{"formula": "HfNb2N", "sg": "#129", "xc": "r²SCAN", "remark": "doubtful: the average over energy may be far from the value at the Fermi level itself, and can even change the other way", "average DOS within approximately ±0.2 eV of the Fermi level [states/eV per atom]": 0.767}